First-principles data

pre-reactive complex of the abstraction MoCl4 + GeH3 → MoCl3 + GeH3Cl in the gas phase, quartet PES
functional: ωB97X-D3(BJ)
scissile Mo–Cl bond distance: 2.25 Å
Mayer bond order of the Mo–Cl bond broken in the reaction: 1.07
Ge-Cl internuclear distance for the bond formed in going from reactants to products: 3.15 Å
Ge-Cl Mayer bond order (bond formed by the reaction): 0.05

CuAl2 (copper dialuminide) [No. 140], substitutional-interstitial Ru-C pair (Ru on the Cu site), θ phase, supercell of 96 sites, pair separation 3.92 Å, 1 common host neighbour, C coordinated by 4 Al
functional: RPBE on rescaled r2SCAN geometries
remark: not checked against measurements; may not be converged with the k-mesh
binding energy (positive for attraction): 0.073 eV